DFT results

We ran HSE06 ΔSCF on r2SCAN geometries on an O atom (of a hydroxyl; neighbours Zn at 1.88 Å (which has 4 O), In at 2.11 Å (6 O); H at 0.980 Å; 0.98 Å from the defect) at interstitial H (charge -1; as a hydroxyl; nearest metals Zn at 2.3 Å, Ga at 2.5 Å, In at 2.7 Å, In at 3.0 Å and Ga at 3.1 Å) in amorphous In-Ga-Zn oxide (In:Ga:Zn = 2:3:1) (remark: a learned potential made the glass; it may ionize in a larger cell; metals trap two of the electrons, and in HSE06 such forms are almost never as stable as charge +1; includes a lasting rearrangement of the glass; without the cell's charged background, about 0.2 eV higher per unit of positive charge) and found that its core-electron binding energy shift ΔCEBE of O 1s from the O mean in the defect-free film is 0.66 eV.
We ran r²SCAN on La on Hf's site next to interstitial H in monoclinic HfO2 (space group P21/c) (charge 0) (remark: such values missed their lab check) and found that its initial-state O 1s core-level binding energy shift relative to the pristine crystal for an atom 3.3 Å from the defect center is -0.01 eV, its initial-state O 1s core-level binding energy shift relative to the pristine crystal for an atom 3.4 Å from the defect center is -0.18 eV, its initial-state O 1s core-level binding energy shift relative to the pristine crystal for an atom 3.6 Å from the defect center is -0.27 eV, its initial-state O 1s core-level binding energy shift relative to the pristine crystal for an atom 3.7 Å from the defect center is -0.05 eV, its initial-state O 1s core-level binding energy shift relative to the pristine crystal for an atom 4.4 Å from the defect center is 0.21 eV and its initial-state O 1s core-level binding energy shift relative to the pristine crystal for an atom 5.0 Å from the defect center is 0.26 eV.